First-principles data

According to SevenNet-0 (machine-learned potential), monoclinic Co3PdNi4 intermetallic (C2/m, no. 12) (-2% biaxial strain in the (100) plane) has an average volume per atom of 11.3 Å³ per atom.
At the TPSS level, hexagonal Ti3Co2Ga3 intermetallic (P-62m, no. 189) shows an electronic density of states near the Fermi level (within about 0.2 eV) of 0.530 states/eV per atom.
According to r2SCAN+rVV10, tetragonal ordered Ga0.2Al0.8As (I-4m2, no. 119) (+1% uniaxial strain along [110]) has a hole effective mass mh* harmonically averaged over directions of 0.256 m_e.
According to MACE-MPA-0 (machine-learned potential), monoclinic barium lutetium bismuth oxide (Ba2LuBiO6) (C2/m, no. 12) has a heat of formation of -2.61 eV per atom.
At the GGA-PBEsol level, orthorhombic Sc6IrCo5 intermetallic (Cmmm, no. 65) (+1.5% uniaxial strain along [001]) shows an electronic density of states near the Fermi level (within about 0.4 eV) of 0.498 states/eV per atom, a near-EF spin polarization of 8.33 %, a maximum spin magnetic moment on a single atom of 0.287 μB, an E_strain of 1.008 meV atom⁻¹ and a longitudinal stress in uniaxial tension (+) or compression (−) of 1.641 GPa.
According to HSE, trigonal BaK2MnO8V2 (P-3m1, no. 164) (-1% biaxial strain in the (11-20) plane) has a maximum spin magnetic moment on a single atom of 4.537 μB.
At the r²SCAN level, tetragonal PtAl4Ga intermetallic (P4/mmm, no. 123) shows a heat of formation of -0.54 eV per atom.
According to GGA-PBEsol, tetragonal TiCoPtZn intermetallic (I-4m2, no. 119) has a magnetic moment of 0.00 μB/atom.
According to optPBE-vdW, trigonal cobalt zinc germanide (Co3Zn2Ge) (P-3m1, no. 164) has an electronic density of states near the Fermi level (within about 0.2 eV) of 0.444 states/eV per atom.
At the MACE-MPA-0 (machine-learned potential) level, monoclinic C3CoS6Ta6 (C2/m, no. 12) shows a heat of formation of -0.88 eV per atom.
According to MACE-MPA-0 (machine-learned potential), HfMo6P4 (P-6m2) has a bulk elastic modulus of 195 GPa.
According to HSE, monoclinic Ag2Se2SiTe2Zn (C2, no. 5) has a calculated minimum direct band gap of 1.218 eV.